Calculated properties

HSE06 hybrid DFT predicts that a neutral Ag-on-Sn antisite (site 2 of 3) in AgSn5 (Fmmm) (24-atom cell, Sn-rich) (remark: doubtful: it includes the strain energy of another functional's geometry) has a defect formation energy of -0.86 eV.
DFT (PBEsol) gives KLi2LuSb2 (P-3m1) an elastic constant C13 of 15.45 GPa, an elastic constant C33 of 34.54 GPa, an elastic constant C44 of 16.78 GPa, a Poisson's ratio (Hill average) of 0.194, a longitudinal speed of sound in a polycrystal of 3.352 km/s and a transverse speed of sound in a polycrystal of 2.066 km/s.
DFT (PBEsol) predicts that a Co atom occupying a Cr lattice site in MgMnCr4Se8 (I-4m2) (1 in 8) has a net spin moment of the cell of 31 μB and a largest spin moment on one atom of 4.089 μB.
DFT (PBEsol) predicts that a Sb atom occupying a Ge lattice site (5-fold site) in Ca2Ir4ZnGe3 (C222) (1 in 9) has a density of states within about 0.4 eV of the Fermi level of 0.395 states/eV per atom.
r2SCAN meta-GGA predicts that the (10-10) surface of ScTi3In3 (P63/m) (14.2 Å film) has a surface energy of 1.78 J/m2.
vdW-DF3-opt2 predicts that a (100) film of BaMg2Ge2 (about 9 Å thick, with Al for the outermost Mg) has a density of states within about 0.2 eV of the Fermi level of 0.465 states/eV per atom.
r2SCAN meta-GGA predicts that Ag5F4Br (I4/m) has a volume of 16.4 Å³/atom.
HSE06 hybrid DFT predicts that MgZn4Se4S (C2) has a volume of 23.0 Å³/atom.
SevenNet-0 (machine-learned potential) gives LaNb2O6 (C2/m) an energy of formation of -2.86 eV/atom.
HSE06 hybrid DFT gives a (010) slab of Ga3NPAs (Imm2) (7.4 Å film) a mean distance to the nearest neighbour of 2.145 Å, a distance between the film's outermost nuclei of 6.237 Å and a shortest distance between two atoms of 1.914 Å.
TM gives Zr4SiC2 (Cmcm) a density of states within about 0.4 eV of the Fermi level of 0.491 states/eV per atom.
MACE-MPA-0 (machine-learned potential) predicts that Sc3PtZn3Si2 (P-62m) has a shear modulus (Hill average) of 54.71 GPa, a Young's modulus (Hill average) of 135.8 GPa, an elastic constant C11 of 143.1 GPa, an elastic constant C12 of 38.13 GPa, an elastic constant C13 of 70.01 GPa and an elastic constant C33 of 154.7 GPa.
HSE06 hybrid DFT predicts that a (110) slab of ScZrRuGa (P4mm) (9.2 Å film) has a work function of 4.23 eV.
HSE06 hybrid DFT gives the (001) surface of Ag2In (Cmcm) (9.6 Å film) a calculated band gap of 0.00 eV.
HISS gives a (100) slab of Fe5Ir (Cmmm) (8.1 Å film) a density of states within about 0.2 eV of the Fermi level of 0.201 states/eV per atom, a spin polarisation near the Fermi level of 0.75 % and a largest spin moment on one atom of 3.290 μB.
DFT (PBEsol) gives a neutral K monovacancy (site 2 of 2) in K4Cu2AsSb (Amm2) (32-atom cell) a calculated widest gap near the Fermi level of 1.035 eV and a calculated gap between filled and empty levels of 0.000 eV.
DFT-LDA gives a neutral S monovacancy (next to 3 Nb) in PtNb2S4Se2 (C2/m) (27-atom cell, from the pure elements) (remark: doubtful: it includes the strain energy of another functional's geometry) a defect formation energy of 2.48 eV.
PBEsol+DMFT predicts that TiIn (Pmma) has a largest lasting moment of a d shell in the paramagnet of 0.476 μB, a largest instantaneous moment of a d shell of 1.723 μB and a mass enhancement of the quasiparticles of 1.470.
WC predicts that a (010) slab of Sr2Ga2Al (C2/m) (9.2 Å film) has a density of states within about 0.2 eV of the Fermi level of 0.679 states/eV per atom.
DFT-LDA predicts that Hf4ZrRh (P4/mmm) has a density of states within about 0.4 eV of the Fermi level of 1.038 states/eV per atom.
DFT-LDA predicts that Hf2IrAl3 (R-3m) has a density of states within about 0.4 eV of the Fermi level of 0.664 states/eV per atom.
DFT (PBEsol) gives the (100) surface of Tl2PdHgCl6 (C2/m) (10.3 Å film) an electron affinity of 4.51 eV.
PET-OMat-S (machine-learned potential) predicts that an Ag atom occupying a Cu lattice site in Pt7Cu (Fm-3m) (1 in 4) has a substitution energy of 0.47 eV.
r2SCAN meta-GGA gives a neutral Te monovacancy (site 2 of 6) in Mg2Zn5STe6 (R3m) (42-atom cell) a calculated widest gap near the Fermi level of 1.736 eV and a calculated gap between filled and empty levels of 1.736 eV.